DFT results

compound; system; theory; remark; result
gaseous CHF2CF2CHF2; name: 1,1,2,2,3,3-hexafluoropropane; binary-encounter-Bethe (BEB) theory on Hartree-Fock orbitals with an ωB97M-V threshold; "not checked against measurements; its ionization threshold is unsure"; "total electron-impact ionization cross section at 15 eV 0.118 Å²; total electron-impact ionization cross section at 20 eV 0.691 Å²; total electron-impact ionization cross section at 30 eV 3.53 Å²; total electron-impact ionization cross section at 50 eV 7.36 Å²; total electron-impact ionization cross section at 70 eV 9.15 Å²; total electron-impact ionization cross section at 100 eV 10.1 Å²"
solid W(C12H18)(CO)3 (C12H18 has SMILES Cc1c(C)c(C)c(C)c(C)c1C); molecular crystal, space group Pbca, 8 formula units per primitive cell, hypothetical packing copied from the Cr analogue; r2SCAN+rVV10//rev-vdW-DF2; the same calculation in rev-vdW-DF2 missed its lab check on differences between like compounds; "static sublimation energy without vibrational contributions 142.7 kJ/mol; ΔH_sub(298 K) estimated as ΔE_static − 2RT 137.7 kJ/mol"
Al(CH2CHCH2)Cl(ads) → AlCl(ads) + CH2CHCH2(ads) on mixed-terminated (Al/Ni) NiAl(110); -; RPBE//rev-vdW-DF2; the saddle has no imaginary mode on a rigid slab; ETS − EIS, with the adsorbed reactant as initial state 0.61 eV
one He atom on free-standing monolayer 1H-WSe2 with two Se vacancies, one in each face and as close as they can be; -; transition-state theory on rev-vdW-DF2 on r2SCAN+rVV10 geometries; "not checked against measurements; bonds of the sheet break open; rough, by a factor of ten or more; no tunnelling"; "log10 of the permeation rate per pore in s⁻¹ from the gas at 1 bar and 25 °C -63.7; log10 of the permeation rate per pore in s⁻¹ from the gas at 1 bar and 400 °C -24.5"
interstitial F in non-crystalline InGaZnO4; at a site where it rests at charge -1 as a fluoride ion, with F bonded to Zn at 1.96 Å, In at 2.11 Å, Zn at 2.38 Å, Fermi level at the conduction band minimum, against ½F2; HSE06 (relaxed in HSE06); "a learned potential made the glass; not checked against measurements; one site in one model"; formation energy at charge -1 -3.00 eV
B-Nb2O5; P(O), on the 4e site with 2 Nb neighbours at a mean 1.93 Å, in the growth that favours it most, with chemical potentials relative to the elements of -1 eV for P and -3.19 eV for O; r2SCAN with HSE06 band edges + a polaron self-interaction correction; not checked against measurements; E_form at the VBM (q = +4) -9.12 eV
clean RuAl(110) surface; Si atom (bonded to 4 Br) of intact adsorbed SiBr4, coverage 1.00 per nm²; RPBE ΔSCF on r2SCAN+rVV10 geometries; "its lab check passed, but had no case like this; at best metastable, as a reacted form is lower"; Fermi-referenced Si 2p3/2 XPS binding energy calibrated to a single measured peak 102.16 eV
amorphous indium-gallium oxide (2:1 In:Ga); "Ga atom (bonded to 4 O; to 5 O without the defect; 2.10 Å from the defect) at an O vacancy holding one H (charge +1; as H on metal; the missing O was bonded to 3 In and 1 Ga; nearest metals In at 2.1 Å, Ga at 2.1 Å, In at 2.4 Å, In at 2.6 Å and In at 3.3 Å)"; LAK on r2SCAN geometries; "such values missed their lab check; a learned potential made the glass"; C_Q (e²qQ/h) of ⁷¹Ga 22.4 MHz